- Ni$_{7}$Al$_{12}$ (P-1): r²SCAN mean Bader charge (Ni) -2.63 e, mean Bader charge (Al) 1.53 e
- K$_{2}$SrZrSe$_{4}$ (P2/m): r²SCAN+rVV10 distance to the next valence band 0.19 eV
- Na2SiN2 (Ibam): r²SCAN mean Bader charge (Na) 0.84 e, mean Bader charge (Si) 3.09 e, mean Bader charge (N) -2.39 e
- BiCuPdTe$_{3}$ (P2$_{1}$2$_{1}$2$_{1}$): r²SCAN+rVV10 shifted to the HSE06 gap refractive index at 589 nm (along a) 4.25, refractive index at 589 nm (along b) 4.04, refractive index at 589 nm (along c) 3.98